Compound	Space group	System	Method	Result
Ba2OI2	Cmmm, orthorhombic	-	PBE	distance from barium to the furthest atom in its first coordination sphere 2.625 angstrom
Ba2Ni5Ge4	C2/m, monoclinic	(010) biaxial strain, ε = +1.6%	r2SCAN	distance from barium to the furthest atom in its first coordination sphere 4.135 angstrom; out-of-plane strain ε⊥ for the (010) orientation -0.769 %